underdense amorphous InGaZnO4 of density 5.24 g/cm³, Zn atom (bonded to 4 O; to 3 O without the defect; 3.98 Å from the defect) at interstitial H (charge -1; as a hydroxyl; nearest metals Zn at 2.4 Å, Zn at 2.5 Å, Zn at 2.6 Å, In at 3.1 Å and Ga at 3.3 Å) by HSE06 on r2SCAN geometries (remark: such values missed their lab check; a learned potential made the glass; metals trap two of the electrons, and in HSE06 such forms are almost never as stable as charge +1; includes a lasting rearrangement of the glass) => ⁶⁷Zn quadrupolar coupling constant C_Q -31.9 MHz